First-principles data

At the SevenNet-l3i5 (machine-learned potential) level, strontium cadmium zinc silicide (SrCdZnSi2) (#119) shows an enthalpy of formation of -0.2 eV atom⁻¹.

According to PBEsol, tantalum silicide (TaSi) (#62) has an enthalpy of formation of -0.5 eV atom⁻¹.

At the TPSS level, lanthanum aluminum sulfide (LaAlS2) (#11) shows an enthalpy of formation of -1.5 eV atom⁻¹.

At the PBEsol level, intermetallic WRh (#51) shows an enthalpy of formation of -0.2 eV atom⁻¹.

According to r2SCAN, Ba2ScO3F (#129) has an enthalpy of formation of -3.6 eV atom⁻¹.

At the HSE06 level, Mg2CuIn (Cmmm) (remark: doubtful: it includes the strain energy of another functional's geometry) shows an enthalpy of formation of 0.0 eV atom⁻¹.

According to WC, zirconium titanium vanadium nitride (ZrTiV2N2) (#6) (remark: doubtful: it includes the strain energy of another functional's geometry) has an enthalpy of formation of -1.3 eV atom⁻¹.

According to HSE06, FeCoSi4 (I422) has an enthalpy of formation of 0.0 eV atom⁻¹.